Calculated properties

Crystal & Case & Theory & Result \\
\hline
wurtzite Al0.75Sc0.25N with Zn on 18.8% of the cation sites and compensating vacancies on 6.25% of the N sites & stress-free, single Al27Sc12Zn9N45 special quasirandom structure, collective polarization reversal through the hexagonal-BN-like intermediate & LDA & spontaneous polarization (half the charge switched along c) 98.8 μC/cm² \\
wz-AlN with Y on 16.7% of all cation sites, added plane by plane to adjacent (0001) layers & Al40Y8N48 cell relaxed to zero stress, spatially uniform P reversal passing through the layered hexagonal configuration & PBEsol & spontaneous polarization (half the charge switched along c) 123.7 μC/cm² \\
wurtzite-structure GaN with 8.33% of its cation sites occupied by Sc & uniform switching path through layered-hexagonal, (0001) film, ε_biax = +1%, one quasirandom Ga44Sc4N48 cell & r²SCAN & spontaneous polarization (half the charge switched along c) 125.8 μC/cm² \\
wurtzite-structure AlN with 8.33% of its cation sites occupied by Sc & uniform switching path through layered-hexagonal, (0001) film, ε_biax = -2%, one quasirandom Al44Sc4N48 cell & PBEsol & spontaneous polarization (half the charge switched along c) 138.8 μC/cm² \\
wurtzite-type ZnO & (0001) film, 0% biaxial strain, homogeneous polarization switching via the h-BN-like structure & r²SCAN & spontaneous polarization (half the charge switched along c) 84.9 μC/cm² \\
wurtzite-structure GaN with 25% of its cation sites occupied by Sc & uniform switching path through layered-hexagonal, (0001) film, ε_biax = -3%, one quasirandom Ga36Sc12N48 cell & r2SCAN+rVV10 & spontaneous polarization (half the charge switched along c) 135.7 μC/cm²; mean travel of the anions relative to the cations 1.364 Å; effective charge of an anion over its travel -2.88 e \\
wurtzite-structure AlN with 41.7% of its cation sites occupied by Sc & uniform switching path through layered-hexagonal, (0001) film, ε_biax = +1%, one quasirandom Al28Sc20N48 cell & r2SCAN+rVV10 & spontaneous polarization (half the charge switched along c) 93.4 μC/cm²; mean travel of the anions relative to the cations 0.889 Å; effective charge of an anion over its travel -3.10 e \\
wurtzite GaN with B on 16.7% of the cation sites & (0001) film at -1% biaxial strain, one quasi-random Ga40B8N48 cell, uniform polarization reversal through the layered hexagonal structure & r2SCAN+rVV10 & spontaneous polarization (half the charge switched along c) 145.7 μC/cm²; mean travel of the anions relative to the cations 1.258 Å; effective charge of an anion over its travel -2.93 e \\
wurtzite GaN with Y on 16.7% of the cation sites & (0001) film at +2% biaxial strain, one quasi-random Ga40Y8N48 cell, uniform polarization reversal through the layered hexagonal structure & r²SCAN & spontaneous polarization (half the charge switched along c) 111.3 μC/cm² \\
wurtzite AlN with Gd on 8.33% of the cation sites & (0001) film at 0% biaxial strain, one quasi-random Al44Gd4N48 cell, uniform polarization reversal through the layered hexagonal structure & LDA & spontaneous polarization (half the charge switched along c) 128.2 μC/cm² \\
wurtzite-structure Al0.75Sc0.25N with 8.33% of its cation sites occupied by B & uniform switching path through layered-hexagonal, (0001) film, ε_biax = +1%, one quasirandom Al32Sc12B4N48 cell & r²SCAN & spontaneous polarization (half the charge switched along c) 116.6 μC/cm² \\
wurtzite AlN with B on 4.17% of the cation sites & (0001) film at +3% biaxial strain, one quasi-random Al46B2N48 cell, uniform polarization reversal through the layered hexagonal structure & r²SCAN & spontaneous polarization (half the charge switched along c) 123.3 μC/cm² \\
wurtzite AlN with Sc on 16.7% of the cation sites & (0001) film at +2% biaxial strain, one quasi-random Al40Sc8N48 cell, uniform polarization reversal through the layered hexagonal structure & PBEsol & spontaneous polarization (half the charge switched along c) 110.0 μC/cm² \\
wz-AlN with Sc on 25% of all cation sites, ordered into alternate cation layers along c & Al36Sc12N48 cell relaxed to zero stress, spatially uniform P reversal passing through the layered hexagonal configuration & r²SCAN & spontaneous polarization (half the charge switched along c) 119.8 μC/cm² \\
wurtzite GaN with Sc on 16.7% of the cation sites & (0001) film at +2% biaxial strain, one quasi-random Ga40Sc8N48 cell, uniform polarization reversal through the layered hexagonal structure & r²SCAN & spontaneous polarization (half the charge switched along c) 117.3 μC/cm² \\
wurtzite Ga0.75Sc0.25N with compensating vacancies on 2.08% of the cation sites and compensating vacancies on 2.08% of the N sites & stress-free, one quasi-random Ga35Sc12N47 cell, uniform polarization reversal through the layered hexagonal structure & r²SCAN & spontaneous polarization (half the charge switched along c) 112.4 μC/cm² \\